Formula, Space group, System, Functional, Remark, Result
corundum-type Ga2O3, -, "W on the Ga site, N_defect = 1e20 cm^-3, charge state +3, free-carrier scattering omitted", r²SCAN + T-matrix and Boltzmann transport, this method missed its lab check on dopants that give free carriers; the defect's scattering is probably a little low, mean phonon-defect scattering rate at 1.5 THz (force-constant perturbation only) 3.9 ns⁻¹; mean phonon-defect scattering rate at 2 THz (force-constant perturbation only) 16 ns⁻¹; mean phonon-defect scattering rate at 3 THz (force-constant perturbation only) 130 ns⁻¹; mean phonon-defect scattering rate at 4 THz (force-constant perturbation only) 120 ns⁻¹; mean phonon-defect scattering rate at 6 THz (force-constant perturbation only) 120 ns⁻¹; mean phonon-defect scattering rate at 8 THz (force-constant perturbation only) 150 ns⁻¹
diamond-cubic Ge, -, "Ir at a substitutional site, N_defect = 1e20 cm^-3, charge state -1, free-carrier scattering omitted", r²SCAN + T-matrix and Boltzmann transport, "this method missed its lab check on dopants that give free carriers; rough, as its electronic state depends on the k-points", mean phonon-defect scattering rate at 0.5 THz (force-constant perturbation only) 1.9 ns⁻¹; mean phonon-defect scattering rate at 1 THz (force-constant perturbation only) 530 ns⁻¹; mean phonon-defect scattering rate at 1.5 THz (force-constant perturbation only) 40 ns⁻¹; mean phonon-defect scattering rate at 2 THz (force-constant perturbation only) 44 ns⁻¹; mean phonon-defect scattering rate at 3 THz (force-constant perturbation only) 60 ns⁻¹; mean phonon-defect scattering rate at 4 THz (force-constant perturbation only) 13 ns⁻¹
4H-SiC, No. 186, "Zn on the Si site, 4H, Si(h) site, q = -1, S = 1/2, n_def = 1×10²⁰ cm⁻³, no phonon-carrier scattering", HSE06 (partly with r²SCAN force constants) + T-matrix and Boltzmann transport, "the same calculation in r2SCAN missed its lab check on dopants that give free carriers; the defect's scattering is probably a little low; leaves out scattering by the defect's spin or reorientation; rough, as its electronic state depends on the k-points", mean phonon-defect scattering rate at 2 THz (force-constant perturbation only) 0.30 ns⁻¹; mean phonon-defect scattering rate at 3 THz (force-constant perturbation only) 1.6 ns⁻¹; mean phonon-defect scattering rate at 4 THz (force-constant perturbation only) 5.3 ns⁻¹; mean phonon-defect scattering rate at 6 THz (force-constant perturbation only) 44 ns⁻¹; mean phonon-defect scattering rate at 8 THz (force-constant perturbation only) 150 ns⁻¹; mean phonon-defect scattering rate at 12 THz (force-constant perturbation only) 100 ns⁻¹
wurtzite GaN, P63mc, "interstitial As, charge +3, no free-carrier scattering, 1e20 defects/cm³", r²SCAN + T-matrix and Boltzmann transport, this method missed its lab check on dopants that give free carriers; the defect's scattering is probably a little low, mean phonon-defect scattering rate at 1 THz (force-constant perturbation only) 0.41 ns⁻¹; mean phonon-defect scattering rate at 1.5 THz (force-constant perturbation only) 4.7 ns⁻¹; mean phonon-defect scattering rate at 2 THz (force-constant perturbation only) 140 ns⁻¹; mean phonon-defect scattering rate at 3 THz (force-constant perturbation only) 85 ns⁻¹; mean phonon-defect scattering rate at 4 THz (force-constant perturbation only) 140 ns⁻¹; mean phonon-defect scattering rate at 6 THz (force-constant perturbation only) 150 ns⁻¹
alpha-Al2O3, No. 167, "Si interstitial, N_defect = 1e20 cm^-3, charge state +2, free-carrier scattering omitted", r²SCAN + T-matrix and Boltzmann transport, this method missed its lab check on dopants that give free carriers; the defect's scattering is probably a little low, mean phonon-defect scattering rate at 2 THz (force-constant perturbation only) 2.7 ns⁻¹; mean phonon-defect scattering rate at 3 THz (force-constant perturbation only) 16 ns⁻¹; mean phonon-defect scattering rate at 4 THz (force-constant perturbation only) 71 ns⁻¹; mean phonon-defect scattering rate at 6 THz (force-constant perturbation only) 370 ns⁻¹; mean phonon-defect scattering rate at 8 THz (force-constant perturbation only) 300 ns⁻¹; mean phonon-defect scattering rate at 12 THz (force-constant perturbation only) 280 ns⁻¹
c-In2O3, -, "Si interstitial, N_defect = 1e20 cm^-3, charge state +4, free-carrier scattering omitted", PBEsol (partly with r²SCAN force constants) + T-matrix and Boltzmann transport, the same calculation in r2SCAN missed its lab check on dopants that give free carriers; the defect's scattering is probably a little low, mean phonon-defect scattering rate at 0.5 THz (force-constant perturbation only) 0.40 ns⁻¹; mean phonon-defect scattering rate at 1 THz (force-constant perturbation only) 8.5 ns⁻¹; mean phonon-defect scattering rate at 1.5 THz (force-constant perturbation only) 63 ns⁻¹; mean phonon-defect scattering rate at 2 THz (force-constant perturbation only) 120 ns⁻¹; mean phonon-defect scattering rate at 3 THz (force-constant perturbation only) 170 ns⁻¹; mean phonon-defect scattering rate at 4 THz (force-constant perturbation only) 150 ns⁻¹
zinc-blende BP, -, "Co interstitial, 1 × 10^20 defects per cm^3, each with charge +1 and 2 unpaired electrons, no phonon scattering by free carriers", PBEsol (partly with r²SCAN force constants) + T-matrix and Boltzmann transport, "the same calculation in r2SCAN missed its lab check on dopants that give free carriers; leaves out scattering by the defect's spin or reorientation; from a small supercell, whose images affect the defect strongly", mean phonon-defect scattering rate at 1.5 THz (force-constant perturbation only) 0.0028 ns⁻¹; mean phonon-defect scattering rate at 2 THz (force-constant perturbation only) 0.010 ns⁻¹; mean phonon-defect scattering rate at 3 THz (force-constant perturbation only) 0.076 ns⁻¹; mean phonon-defect scattering rate at 4 THz (force-constant perturbation only) 0.42 ns⁻¹; mean phonon-defect scattering rate at 6 THz (force-constant perturbation only) 15 ns⁻¹; mean phonon-defect scattering rate at 8 THz (force-constant perturbation only) 74 ns⁻¹
2H-AlN, -, "Ru interstitial, N_defect = 1e20 cm^-3, charge state +2, free-carrier scattering omitted", PBEsol (partly with r²SCAN force constants) + T-matrix and Boltzmann transport, the same calculation in r2SCAN missed its lab check on dopants that give free carriers; the defect's scattering is probably a little low, mean phonon-defect scattering rate at 2 THz (force-constant perturbation only) 0.42 ns⁻¹; mean phonon-defect scattering rate at 3 THz (force-constant perturbation only) 2.1 ns⁻¹; mean phonon-defect scattering rate at 4 THz (force-constant perturbation only) 7.1 ns⁻¹; mean phonon-defect scattering rate at 6 THz (force-constant perturbation only) 160 ns⁻¹; mean phonon-defect scattering rate at 8 THz (force-constant perturbation only) 150 ns⁻¹; mean phonon-defect scattering rate at 12 THz (force-constant perturbation only) 180 ns⁻¹
ZnInGaO4, No. 160, "Zr on the Zn site, ordered model, q = +2, n_def = 1×10²⁰ cm⁻³, without phonon-carrier scattering", HSE06 (partly with r²SCAN force constants) + T-matrix and Boltzmann transport, "the same calculation in r2SCAN missed its lab check on dopants that give free carriers; the defect's scattering is probably a little low; the real, disordered material conducts heat much less well", mean phonon-defect scattering rate at 0.5 THz (force-constant perturbation only) 0.011 ns⁻¹; mean phonon-defect scattering rate at 1.5 THz (force-constant perturbation only) 1.3 ns⁻¹
ZB GaAs, -, "Ir on the Ga site, charge state +1, 1 unpaired electron, free-carrier scattering neglected, defect concentration 1 × 10²⁰ cm⁻³", HSE06 (partly with r²SCAN force constants) + T-matrix and Boltzmann transport, "the same calculation in r2SCAN missed its lab check on dopants that give free carriers; the defect's scattering is probably a little low; leaves out scattering by the defect's spin or reorientation; rough, as its electronic state depends on the k-points", mean phonon-defect scattering rate at 0.5 THz (force-constant perturbation only) 1.9 ns⁻¹; mean phonon-defect scattering rate at 1 THz (force-constant perturbation only) 330 ns⁻¹; mean phonon-defect scattering rate at 1.5 THz (force-constant perturbation only) 86 ns⁻¹; mean phonon-defect scattering rate at 2 THz (force-constant perturbation only) 45 ns⁻¹; mean phonon-defect scattering rate at 3 THz (force-constant perturbation only) 54 ns⁻¹; mean phonon-defect scattering rate at 4 THz (force-constant perturbation only) 8.7 ns⁻¹
wurtzite ZnO, No. 186, "Pd on the Zn site, 1 × 10^20 defects per cm^3, each with charge +1 and 3 unpaired electrons, no phonon scattering by free carriers", HSE06 (partly with r²SCAN force constants) + T-matrix and Boltzmann transport, the same calculation in r2SCAN missed its lab check on dopants that give free carriers; the defect's scattering is probably a little low; leaves out scattering by the defect's spin or reorientation, mean phonon-defect scattering rate at 1.5 THz (force-constant perturbation only) 0.69 ns⁻¹; mean phonon-defect scattering rate at 2 THz (force-constant perturbation only) 2.6 ns⁻¹; mean phonon-defect scattering rate at 3 THz (force-constant perturbation only) 32 ns⁻¹; mean phonon-defect scattering rate at 4 THz (force-constant perturbation only) 25 ns⁻¹
zinc-blende GaSb, -, "Zn interstitial, with 1 × 10²⁰ cm⁻³ of charge-neutral defects", PBEsol (partly with r²SCAN force constants) + T-matrix and Boltzmann transport, "the same calculation in r2SCAN missed its lab check; from a small supercell, whose images affect the defect strongly; the host's gap nearly or wholly closes in this functional", mean phonon-defect scattering rate at 0.5 THz (force-constant perturbation only) 0.14 ns⁻¹; mean phonon-defect scattering rate at 1 THz (force-constant perturbation only) 7.5 ns⁻¹; mean phonon-defect scattering rate at 1.5 THz (force-constant perturbation only) 55 ns⁻¹; mean phonon-defect scattering rate at 2 THz (force-constant perturbation only) 40 ns⁻¹; mean phonon-defect scattering rate at 3 THz (force-constant perturbation only) 15 ns⁻¹